Computed values

Calculations on the sodium copper cobalt fluoride NaCu2CoF6 in P1 with r2SCAN+U yield a quadrupole coupling size (Co) of 90.2 MHz and a highest NQR line (Co) of 19.2 MHz.
With r2SCAN, we obtain for the Ca-Sc-Cu compound CaSc2Cu9 in R-3m a quadrupole coupling size (Sc) of 1.22 MHz and a highest NQR line (Sc) of 0.261 MHz.
With r2SCAN, we obtain for Ni6Ge2Sb in P-62m a quadrupole coupling size (Sb) of 224 MHz and a highest NQR line (Sb) of 67.3 MHz.
Calculations on Ca2NiPdZn in Imm2 with r2SCAN yield a quadrupole coupling size (Ni) of 17.6 MHz, a highest NQR line (Ni) of 9.32 MHz, a field gradient Vzz (Pd) of -12.8 ×10²¹ V/m², a field gradient's asymmetry (Pd) of 0.69, a quadrupole coupling size (Pd) of 205 MHz and a highest NQR line (Pd) of 57.0 MHz.
With r2SCAN, we obtain for the Dy-Co-Ga compound Dy8CoGa3 in P6_3mc a quadrupole coupling size (Ga) of 14.2 MHz and a highest NQR line (Ga) of 7.66 MHz.
Calculations on the lanthanum iridium germanide LaIrGe in P2_13 with r2SCAN yield a quadrupole coupling size (Ge) of 53.5 MHz and a highest NQR line (Ge) of 8.92 MHz.
With r2SCAN, we obtain for MgScNb2N4 in P2/m a quadrupole coupling size (Sc) of 1.51 MHz and a highest NQR line (Sc) of 0.322 MHz.
With r2SCAN, we obtain for the lanthanum cobalt silicide LaCo4Si4 in I4/m a quadrupole coupling size (Co) of 52.5 MHz, a highest NQR line (Co) of 10.6 MHz, a field gradient Vzz (Si) of 4.28 ×10²¹ V/m² and a field gradient's asymmetry (Si) of 0.89.